| compound | symmetry | method | average volume per atom [Å3/atom] |
|---|---|---|---|
| ThPt2Si2 | No. 69 | HSE06 hybrid DFT | 17.8 |
| Cu2ZnSiSe4 | P1 | PET-OMAD-S (machine-learned potential) | 20.7 |